Calculated properties

## bare W(110), surface W atom (bonded to H and 10 W, and to C of the adsorbate; level with the adsorbate-free surface's top heavy atom) beside reacted thiophene (split into C4H4 (on W) and S (on W)), coverage 0.88 per nm²
RPBE ΔSCF on r2SCAN+rVV10 geometries results
remark: its lab check passed, but had no case like this; other products may be lower
core-level W 4f7/2 binding energy (from the Fermi level, calibrated to one measured line): 31.26 eV
core-level W 4f7/2 binding-energy shift (relative to the substrate's own line): -0.13 eV